Calculated properties

According to rev-vdW-DF2, ordered Rb0.5Na0.5Mg0.25Zn0.75As in Fmm2, no. 42 (remark: doubtful: it includes the strain energy of another functional's geometry) has an excess enthalpy over a mechanical mixture of P4mm RbNaMg2As2 and P4mm RbNaZn2As2 of -0.519 meV/atom.
At the HSE06 hybrid DFT level, ordered Rb0.5Na0.5Mg0.75Zn0.25As in Fmm2, no. 42 shows an excess enthalpy over a mechanical mixture of P4mm RbNaMg2As2 and P4mm RbNaZn2As2 of -0.896 meV/atom.